DFT results

r²SCAN gives RbSbF4 (space group C2) a volume of 19.3 A^3/atom.

PBEsol gives Hf3Sb2 (space group R-3m) a N(E) within ~0.2 eV of EF of 0.713 states/eV per atom.

r²SCAN gives MgHg₃S₄ (space group R3m, rhombohedral) a volume of 25.2 A^3/atom.

HSE06 gives Na₂MoF₆ (space group P-31m, trigonal) (+1.5% biaxial strain in (10-10), no Poisson relaxation) a magnetic moment of 0.22 μ_B/atom.

vdW-DF3-opt2 gives GaB₃N₃P (space group Amm2, orthorhombic) a calculated energy band gap of 0.00 eV.

PET-OMat-S (machine-learned potential) gives Co₂Ag₂Sn₃ (space group Amm2, orthorhombic) (remark: without LO-TO splitting) a top zone-centre optical mode of 204 1/cm.

r²SCAN predicts that Sc₂Al₂GaN₅ (space group R-3m, rhombohedral) has an average electron effective mass of 0.50 m_0.

HSE06 gives PdSeBr (space group C2/m, monoclinic) (in the unit cell of PdSBr) a calculated lowest direct bandgap of 1.907 eV.

PBEsol predicts that Ag₂In₃Bi (space group Fmm2, orthorhombic) (remark: without LO-TO splitting) has a top zone-centre optical mode of 165 1/cm.

HSE06 predicts that Rb₂AgF₅ (space group P4/mmm, tetragonal) (-1% uniaxial deformation along [100]) (remark: doubtful) has a calculated energy band gap of 0.45 eV.

HSE06@PBE predicts that Cs2AgLaCl6 (space group Fm-3m) has a calculated energy band gap of 5.24 eV.

GW (G0W0@HSE06) gives C₁₈H₁₄O₂Se₂ (space group P-1, triclinic) (+1.5% biaxial strain in (010), no Poisson relaxation) a calculated energy band gap of 2.33 eV.